When C4H10N4S2 in P-1, No. 2 (at 4 GPa) is calculated with r2SCAN+D3(BJ) (remark: doubtful: the cell isn't fully relaxed), the electron effective mass is 2.29 electron masses.
We ran MS-B86bl on LiAlO2 in P6_3/mmc, No. 194 (at 8 GPa) and found that its electron effective mass is 0.50 electron masses.
When CO2-III in Cmce (+1.2% uniaxial strain along [100]) is calculated with rev-vdW-DF2, the electron effective mass is 0.73 electron masses.
We ran TASK on SnZnSSe in P3m1, No. 156 and found that its electron effective mass is 0.62 electron masses.
We ran TPSS on LaYAl2O6 in Pmma, No. 51 (Pmma order with 67% unlike pairs) and found that its electron effective mass is 0.69 electron masses.
When Ba4PBiO in I4mm, No. 107 is calculated with DFT-PBEsol, the electron effective mass is 0.17 electron masses.
We ran HLE17 on PbBeZn2Se4 in P3m1 and found that its electron effective mass is 1.10 electron masses.
When C5H4Br2OS2 in C2/c, No. 15 (at 2 GPa) is calculated with rVV10, the electron effective mass is 1.02 electron masses.